Simulation summary

Pt (111) (Fm-3m) deposited on KBr (100) (Fm-3m)
functional: r2SCAN+rVV10 with HSE06 band edges
remark: this method failed a lab check: a barrier's change between two metals on one substrate
Schottky barrier height for electrons: 2.73 eV
Schottky barrier height for holes: 2.78 eV

Fm-3m Ni(111) on Im-3m Mo(111)
functional: r2SCAN+rVV10
work of separation: 4.71 J m⁻²
minimum interfacial distance: 2.53 Å
contact potential Vc: 0.74 eV

CaO2 (001) (I4/mmm)/SrO2 (001) (I4/mmm)
functional: r2SCAN+rVV10
work of separation: 0.41 J m⁻²
minimum interfacial distance: 2.47 Å
interface dipole potential step ΔV: 0.08 eV

Ni3Sb/GaN (000-1) stack
functional: r2SCAN with HSE06 band edges
remark: this method failed its lab check
Schottky barrier height for electrons: 1.61 eV
Schottky barrier height for holes: 1.54 eV